Simulation summary

| Formula | Symmetry | Theory | Electron band mass [m0] |
|---|---|---|---|
| MgZn2S2Se | I-4m2 | DFT (PBEsol) | 0.17 |